First-principles data

formula  system  theory  remark  E_TS(covered) − E_TS(clean), both relative to the gas phase [eV]
reaction Ru(EtCp)(dmpd)* → Ru(dmpd)* + (EtCp)* on Ru(0001) precovered with 10.1 H per nm²  1.59 nm² cell, dmpd: 2,4-dimethylpentadienyl  r2SCAN+rVV10//rev-vdW-DF2  the same calculation in rev-vdW-DF2 missed its lab check on clean surfaces' barriers; the layer rearranges into a higher form than its reference, and a lower one may exist; the search may have missed a lower arrangement of the layer; DFT didn't follow the whole path; the saddle is mainly another motion than the bond's breaking; the clean surface's value is doubtful  0.89
reaction MoH2Cp2* → MoH2(cyclo[CCHCHCHCH])(Cp)* + H* on Mo(110) precovered with 1.1 (Cp) per nm²  in-plane cell area 1.75 nm²  rev-vdW-DF2  this method missed its lab check on clean surfaces' barriers; the clean surface's value is doubtful  0.31